Task: estimate the PBEsol ΔSCF on r2SCAN+rVV10 geometries result for a surface Al atom (bonded to 5 O, and to N of the adsorbate; 1.8 Å below the adsorbate-free surface's top heavy atom) beside intact adsorbed SiH2(NMe2)2 on amorphous Al2O3 with a surface OH density of 7.2 nm⁻² (coverage 0.90 per nm²) (remark: its lab check passed, but had no case like this; one small patch, and a learned potential made the glass; the surface is metastable, as it has a lower form; its calibration, in a metal, may not carry over).
Answer: Al 2p3/2 binding energy (referenced to the vacuum level of the adsorbate-free surface, calibrated to one measured line) 79.47 eV